Calculations on rhombohedral Sc2NbFe9 [R-3m, no. 166] with r2SCAN meta-GGA yield a states at the Fermi level per eV per atom of its element (Sc 3d) of 0.35, a states at the Fermi level per eV per atom of its element (Nb 4d) of 0.67 and a states at the Fermi level per eV per atom of its element (Fe 3d) of 0.40. With r²SCAN+rVV10, we obtain for monoclinic Y2Br2Cl [C2/m, no. 12] an electron effective mass of 1.80 electron masses. Calculations on Mg2HfZrRh4 [P4/mmm] with r2SCAN meta-GGA yield a states at the Fermi level of 0.22 per eV per atom. Calculations on rhombohedral ZnBeS2 [R3m, no. 160] with r2SCAN meta-GGA yield an electron density of states mass of 0.95 m_e, an effective density of conduction states at 300 K of 2.3e+19 per cm³, a distance to the next conduction band of 0.86 eV, a hole mass of 0.68 m_e, a hole density of states mass of 1.6 m_e and an effective density of valence states at 300 K of 5.3e+19 per cm³. Calculations on orthorhombic AlNbCl8 [Cmcm, no. 63] with r²SCAN+rVV10 yield a formation energy of -1.67 eV per atom. Calculations on monoclinic Sr2CaNpO6 [P2_1/c, no. 14] with r²SCAN+U yield a theoretical band gap of 3.08 eV. Calculations on tetragonal TaV2Mn3 [P4/mmm, no. 123] with r2SCAN meta-GGA yield a sizes of spin moments (with spin-orbit coupling, V) of 1.95 μB and a sizes of spin moments (with spin-orbit coupling, Mn) of 2.76 μB. Calculations on YRhPdSn [F-43m] with r2SCAN meta-GGA yield an electrons per atom (filled shells, Y 4d) of 2.1, a band centre from the Fermi level (filled shells, Y 4d) of -2.94 eV, an electrons per atom (filled shells, Rh 4d) of 8.5, a band centre from the Fermi level (filled shells, Rh 4d) of -2.24 eV, an electrons per atom (filled shells, Pd 4d) of 9.3 and a band centre from the Fermi level (filled shells, Pd 4d) of -3.43 eV. Calculations on monoclinic EuPaI6 [C2/c, no. 15] with r²SCAN+rVV10 yield a nearest neighbours (Pa–I) of 3.04 Å and a nearest neighbours (Eu–I) of 3.19 Å. With r2SCAN meta-GGA, we obtain for tetragonal Sc2Ir5B2P [P4/mbm, no. 127] a nearest neighbours (Ir–B) of 2.23 Å, a nearest neighbours (Ir–P) of 2.58 Å and a nearest neighbours (Sc–B) of 2.59 Å. With HSE06 hybrid DFT, we obtain for orthorhombic CaAg2HfF8 [Pmmm, no. 47] a theoretical band gap of 4.52 eV. With r2SCAN meta-GGA, we obtain for orthorhombic Ag5PTe2S4 [Amm2, no. 38] an electrons per atom (filled shells, Ag 4d) of 9.9, a band centre from the Fermi level (filled shells, Ag 4d) of -3.93 eV, an electrons per atom (filled shells, P 3p) of 2.8, an electrons per atom (filled shells, Te 5s) of 1.9, a band centre from the Fermi level (filled shells, Te 5s) of -11.30 eV and an electrons per atom (filled shells, Te 5p) of 4.5. Calculations on orthorhombic SrCu2GaSi [Imm2, no. 44] with r2SCAN meta-GGA yield an elastic constant (C11) of 143 GPa, an elastic constant (C12) of 24.9 GPa, an elastic constant (C13) of 60.5 GPa, an elastic constant (C22) of 158 GPa, an elastic constant (C23) of 55.4 GPa and an elastic constant (C33) of 128 GPa. Calculations on Hf2ZrNi4P4 [Pm] with r2SCAN meta-GGA yield an interband ε2 (0.5 eV) of 25, an interband ε2 (0.75 eV) of 29, an interband ε2 (1 eV) of 33, an interband ε2 (1.25 eV) of 25, an interband ε2 (1.5 eV) of 23 and an interband ε2 (2 eV) of 19. With r2SCAN meta-GGA, we obtain for rhombohedral Sc2ZrRh4Zn [R-3m, no. 166] an absorption of a small sphere in water (400 to 700 nm) of 16 μm²/μm³ and an absorption of a small sphere in water (700 to 1350 nm) of 5.8 μm²/μm³. With r²SCAN+rVV10, we obtain for the 119Sn Mössbauer spectrum of CaSnSe2F [P4/nmm] an isomer shift against CaSnO3 or SnO2 (Sn) of 2.48 mm/s, a quadrupole splitting (Sn) of 1.13 mm/s, a field gradient Vzz (Sn) of -13.6 ×10²¹ V/m² and a field gradient's asymmetry (Sn) of 0.00. With r2SCAN meta-GGA, we obtain for rhombohedral Sc4Ni2PtZn [R-3m, no. 166] a states at Fermi level with spin-orbit coupling of 0.58 per eV per atom and a cohesive energy with spin-orbit coupling of 4.63 eV/atom. Calculations on orthorhombic LaMgRu [Cmce, no. 64] with r2SCAN meta-GGA yield a states at the Fermi level per eV per atom of its element (La 5d) of 0.84, a states at the Fermi level per eV per atom of its element (La 4f) of 0.081 and a states at the Fermi level per eV per atom of its element (Ru 4d) of 0.41. With r²SCAN+rVV10, we obtain for tetragonal SrGeAs2 [I-42d, no. 122] a band centre from the valence band top (filled shells, As 4p) of -2.97 eV. With r2SCAN meta-GGA, we obtain for monoclinic Mg2Ir2Si [C2/c, no. 15] a permittivity at 633 nm (ε1) of 2.7 and a permittivity at 633 nm (ε2) of 14. Calculations on rhombohedral Zn3Cr3O8 [R-3m, no. 166] with r²SCAN+U yield a plasma frequency of 0.92 eV, a rms Fermi velocity of 1.08 ×10⁵ m/s, a resistivity times mean free path of 66.2 ×10⁻¹⁶ Ω m², a lowest plasma frequency of 0.81 eV, a highest plasma frequency of 1.11 eV and a resistivity times mean free path along best axis of 49.8 ×10⁻¹⁶ Ω m². Calculations on CuIn3 [P21/m] with r2SCAN meta-GGA yield a mean Bader charge (Cu) of -0.40 e and a mean Bader charge (In) of 0.13 e. With r2SCAN meta-GGA, we obtain for rhombohedral W2Cr3Fe [R-3m, no. 166] a mean spins with what they induce (Fe) of 3.21 μB. Calculations on monoclinic KAgGaF6 [C2, no. 5] with r2SCAN meta-GGA yield a formation energy of -2.42 eV per atom.